Calculated properties

Task: estimate the DFT-r2SCAN result for the (011) surface of Cs15NaPd8I16Cl32 in Imm2.
Answer: surface energy 0.13 J/m²

Q: What does DFT-r2SCAN give for a (0001)-oriented C2Hf4In3 surface in P63/mmc, #194?
A: The surface energy is 0.72 J/m².